{"formula": "gaseous SiMe3Br⁺", "case": "doublet, cation of: bromotrimethylsilane", "xc": "ωB97X-D3(BJ)", "maximum C-Si-C angle [deg]": 120}